Computed values

According to MACE-MPA-0 (machine-learned potential), ScInN2 (P4/mmm) (+2.25% shear strain between [100] and [001]) has an energy relative to the unstrained cell of 2.315 meV/atom and a shear stress of 2.686 GPa.
At the DFT (PBE) level, Ga₂AlAs₃ (No. 156) (+2% [11-20] uniaxial strain, lateral dimensions fixed) shows a calculated smallest direct gap of 0.509 eV.